At the RPBE//r2SCAN+rVV10 level, the reaction O-Fe(C5H5)* + H2 → O-FeH* + CpH (co-reactant's ligand exchange; following O-H* + FeCp2 → O-Fe(C5H5)* + CpH; the grafted Fe is bonded to one O and one OH of the surface) on SiO2(101) surface (α-cristobalite) bearing 4.9 OH/nm² as single silanols (surface cell area 1.63 nm²) (remark: not checked against measurements) shows an E_ads before reaction (negative = bound) of 0.19 eV, a reaction energy after desorption of the gaseous product, relative to the separated reactants of 0.89 eV, an energy change from separated reactants to products still adsorbed on the surface of 0.37 eV and a product desorption energy of 0.52 eV. According to r2SCAN+rVV10, the ligand transfer F* + SiHCl(CH3)2 → Cl* + SiHF(CH3)2, which hands Cl to a top Ga atom (originally bonded to 5 F) on amorphous GaF3 (1.39 nm² cell) (remark: not checked against measurements; one site of one small amorphous model) has an E_ads before reaction (negative = bound) of -0.65 eV, a ΔE_r from isolated reactants to desorbed products of -0.75 eV, a reaction energy with products still adsorbed, relative to the separated reactants of -1.31 eV and an E_des of the gaseous product of 0.56 eV. According to HSE06-D3(BJ)//r2SCAN+rVV10, the reaction SiH2Cl2(g) → SiH2Cl* + Cl* (dissociative adsorption; SiH2Cl goes to the N atom and Cl to the Al atom) at two bonded surface atoms (bare Al and bare N) on pristine (11-20) facet of AlN (1.07 nm² surface cell) (remark: not checked against measurements) has an adsorption energy E_ads of the reactant (negative = exothermic) of -2.85 eV and a relative energy of the product (non-interacting reactants taken as zero) of -3.25 eV. According to rev-vdW-DF2//r2SCAN+rVV10, the etch step (*Si)3SiCl + Br(g) → (*Si)2SiBrCl + *Si• (Br• breaking the Si-Si back bond) on Si(111) with every top Si atom bearing a single Cl (surface unit cell of 1.15 nm²) (remark: not checked against measurements; without the halogen atom's spin-orbit coupling) has an E_ads before reaction (negative = bound) of -0.30 eV and an energy change from the separated reactants to the product of 0.29 eV. At the r2SCAN+rVV10 level, the reaction NH2* + H2O2 → OOH* + NH3 (surface group's replacement) on GaN(10-10) terminated by Ga–NH2 and N–H groups (one per surface Ga and N, respectively) (0.99 nm² surface cell) (remark: not checked against measurements) shows an adsorption energy E_ads of the reactant (negative = exothermic) of -0.91 eV, a ΔE from infinitely separated reactants to infinitely separated products of -0.54 eV, an overall reaction energy at the most favourable site found (isolated reactants → isolated products) of -0.81 eV and a relative energy of the adsorbed product state before desorption (separated reactants = 0) of -0.14 eV. At the RPBE//r2SCAN+rVV10 level, the etch step (*Ge)2(*GeBr)GeBr + HF(g) → (*Ge)2(*GeBr)GeF + HBr(g) (HF replacing Br) on Ge(100)-(2×1), with one Br on each dimer atom (1.28 nm² cell) (remark: not checked against measurements) shows an adsorption energy E_ads before reaction (negative = exothermic) of 0.29 eV, a relative energy of the separated products (separated reactants = 0) of 0.27 eV, a relative energy of the adsorbed product state (separated reactants = 0) of 0.21 eV and a desorption energy of the gas-phase product of 0.06 eV. According to rev-vdW-DF2//r2SCAN+rVV10, the reaction Ga(CH3)3(g) → Ga(CH3)2* + CH3* (dissociative adsorption; Ga(CH3)2 goes to the N atom and CH3 to the B atom) at two bonded surface atoms (bare B and bare N) on unpassivated clean GaN(10-10) surface (surface cell area 1.32 nm²) (remark: not checked against measurements) has an E_ads before reaction (negative = bound) of -1.16 eV and an energy change on going from the separated reactants to the product of -0.99 eV. At the rev-vdW-DF2//r2SCAN+rVV10 level, the ligand transfer F* + PCl3 → Cl* + PFCl2, which hands Cl to a top Ga atom (originally bonded to 3 F and 2 O) on fluorinated β-Ga2O3(010), with 11.6 F per nm² (1.37 nm² cell) (remark: not checked against measurements; the surface is metastable, as it has a lower form) shows an E_ads before reaction (negative = bound) of -0.68 eV, a ΔE_r from isolated reactants to desorbed products of -0.51 eV, a reaction energy with products still adsorbed, relative to the separated reactants of -0.92 eV, an E_des of the gaseous product of 0.41 eV and an energy change of reaction at infinite separation of reactants and products, using the lowest-energy form of the surface found of -0.63 eV. At the RPBE//r2SCAN+rVV10 level, the reaction O-H* + Zr(NMe2)4 → O-Zr(NMe2)3* + HNMe2 (first ligand exchange) on amorphous InGaZnO4 with 6.9 OH per nm² (1.16 nm² cell) (remark: not checked against measurements; crowded by its periodic images; one patch of a glass that a learned potential made) shows an adsorption energy E_ads of the reactant (negative = exothermic) of 0.19 eV. At the HSE06-D3(BJ)//r2SCAN+rVV10 with a ωB97M-V cluster correction level, the reaction Cl(g) + H* → HCl(g) (abstraction by a radical) at a surface Ge atom on hydrogen-terminated Ge(001)-2×1 surface (surface cell area 2.56 nm²) (remark: not checked against measurements; an electron probably moves on adsorption; other bonds change too; the surface has already gained unpaired spins) shows an E_ads before reaction (negative = bound) of -1.76 eV. At the RPBE//r2SCAN+rVV10 level, the ligand transfer F* + Sn(acac)2 → acac* + SnF(acac), which hands acac to a top Ca atom (originally bonded to 7 F) on (111) surface of CaF2 (surface unit cell of 1.52 nm²) (remark: not checked against measurements) shows an E_ads before reaction (negative = bound) of 0.69 eV, a ΔE_r from isolated reactants to desorbed products of 0.47 eV, a reaction energy with products still adsorbed, relative to the separated reactants of 0.67 eV and an E_des of the gaseous product of -0.20 eV. According to rev-vdW-DF2//r2SCAN+rVV10, the reaction O-H* + ZnEt2 → O-ZnEt* + C2H6 (first ligand exchange) on Si0.5Ge0.5(100), with OH on each dimer's Si and H on its Ge, on alternate sides of the row (1.22 nm² cell) (remark: not checked against measurements; one random arrangement of the alloy) has an E_ads before reaction (negative = bound) of -0.65 eV, a reaction energy after desorption of the gaseous product, relative to the separated reactants of -1.36 eV, an energy change from separated reactants to products still adsorbed on the surface of -1.56 eV and a product desorption energy of 0.20 eV. At the rev-vdW-DF2//r2SCAN+rVV10 level, the ligand transfer O* + SOF2 → O-SOF* + F*, which hands F to a top Mg atom (originally bonded to 5 O) on bare MgO(100) surface (surface unit cell of 1.41 nm²) (remark: not checked against measurements) shows an E_ads before reaction (negative = bound) of -1.52 eV and a ΔE (separated reactants → product, best site) of -0.97 eV. At the HSE06-D3(BJ)//r2SCAN+rVV10 level, the reaction O-H* + SnBr4 → O-SnBr3* + HBr (first ligand exchange) on monoclinic HfO2(-111) bearing 2.3 terminal OH and 2.3 bridging OH per nm² (hydroxylated) (1.31 nm² surface cell) (remark: not checked against measurements) shows an adsorption energy E_ads of the reactant (negative = exothermic) of -1.96 eV, a ΔE from infinitely separated reactants to infinitely separated products of -0.68 eV, an overall reaction energy at the most favourable site found (isolated reactants → isolated products) of -0.81 eV, a relative energy of the adsorbed product state before desorption (separated reactants = 0) of -1.36 eV and a gaseous product desorption energy of 0.68 eV. At the RPBE//r2SCAN+rVV10 level, the ligand transfer O* + GeF4 → O-GeF3* + F*, which hands F to a top Mo atom (originally bonded to 6 O) on unmodified α-MoO3(010) surface (surface unit cell of 1.29 nm²) (remark: not checked against measurements; the slab may be too thin) shows an E_ads before reaction (negative = bound) of 0.36 eV and an energy change from the separated reactants to the product of 1.36 eV. According to HSE06-D3(BJ)//r2SCAN+rVV10, the reaction NH3(g) → NH2* + H* (dissociative adsorption) at two bonded surface atoms (bare C and bare C) on diamond (110) face with all other surface sites capped by H atoms (surface cell area 1.07 nm²) (remark: not checked against measurements) has an E_ads before reaction (negative = bound) of -0.24 eV and an energy change on going from the separated reactants to the product of -2.14 eV.